YGa2Sn2 (Cmcm), 119Sn Mössbauer spectrum by r2SCAN => average isomer shift relative to CaSnO3 or SnO2 2.42 mm/s
La4N2P (#63) by r2SCAN => calculated bandgap 0.0 eV
tantalum sulfide (Ta2S3) (#11) by r2SCAN => dNN(Ta–S) 2.39 angstrom
NbGaAl intermetallic (#63) by r2SCAN => PDOS(EF) of niobium 4d orbitals per eV per atom of Nb 0.68, PDOS(EF) of gallium 4s orbitals per eV per atom of Ga 0.013, PDOS(EF) of gallium 4p orbitals per eV per atom of Ga 0.094, PDOS(EF) of aluminum 3p orbitals per eV per atom of Al 0.13